First-principles data

compound  space group  functional  result  lab value
corundum-type In2O3  R-3c  r²SCAN+U  calculated minimum vertical gap between the valence and conduction bands 1.84 eV  In2O3 (cubic, Ia-3): band gap = 2.8 eV (direct)
NbO4Rh  I4_1md, No. 109  HSE06  calculated minimum vertical gap between the valence and conduction bands 2.53 eV; ρ_calc 6.50 g/cm^3; energy above the convex hull of competing phases 10 meV/atom  -
AlGeTe  R-3m, No. 166  HSE06  calculated minimum vertical gap between the valence and conduction bands 1.26 eV  -
Al4O8Si  C2/m, No. 12  HSE06  calculated minimum vertical gap between the valence and conduction bands 6.69 eV  Al4O8Si (mullite, Pbam): band gap = 7.7 eV (single crystal, electron energy loss)
AgCdGaTe3  I-42d, No. 122  HSE06  calculated minimum vertical gap between the valence and conduction bands 1.15 eV  -
SrLa2Bi2Mg3O12  P1  r²SCANh  calculated minimum vertical gap between the valence and conduction bands 3.49 eV; ρ_calc 6.73 g/cm^3; energy above the convex hull of competing phases 64 meV/atom  -
LaMnO6Sb  Pna2_1, No. 33  HSE06  calculated minimum vertical gap between the valence and conduction bands 3.24 eV  -
La7Nb3O30W4  R3, No. 146  HSE06  calculated minimum vertical gap between the valence and conduction bands 4.95 eV; ρ_calc 7.04 g/cm^3; energy above the convex hull of competing phases 10 meV/atom  -